First-principles data

ordered AgZnAl0.5Ga0.5Te3 (P1, No. 1) was studied in PBEsol, where its transverse speed of sound in a polycrystal equals 1.836 km/s and its elastic Debye temperature equals 198.8 K.